Computed values

## cubic potassium metatantalate, (110) plane strained biaxially by -2%
MACE-MPA-0 (machine-learned potential) results
elastic strain energy: 12.06 meV/atom
average of the two in-plane principal stresses (tension taken as positive): -7.587 GPa

## CoPt<sub>7</sub> (space group Fm-3m, cubic), +2% equibiaxial strain in (001), other strain components zero
MEAM (force field) results
elastic strain energy: 19.38 meV/atom
average of the two in-plane principal stresses (tension taken as positive): 9.971 GPa